## rhombohedral BiAg$_6$AsO$_8$ (space group R3)
PBEsol results
remark: doubtful: it relaxed to a cell whose proportions differ from the given one's by over 8%
calculated band gap: 0.00 eV

## tetragonal PdIrGe(100) (space group P4/nmm), thickness t = 9.6 Å
r2SCAN results
surface energy: 1.52 J/m2

## orthorhombic CuNi$_2$Ti(100) (space group Pmmn), thickness t = 8.3 Å
r2SCAN results
mean distance to the nearest neighbour: 2.460 Å
distance between the film's outermost nuclei: 6.324 Å
shortest distance between two atoms: 2.441 Å

## In4GaAs5 (space group I-4)
PBEsol results
energy of formation: -0.22 eV/atom